Formula; Symmetry; Method; Volume [Å3/atom]
Mn3O2F4; C2/m; r2SCAN+U; 11.7
Zr2Rh2BiSb; Pm; r2SCAN meta-GGA; 21.4
ordered YMg0.5Zn1.5Au2; P-4m2; r2SCAN meta-GGA; 19.7
RbZn3(CO3)4; R32; r2SCAN meta-GGA; 11.0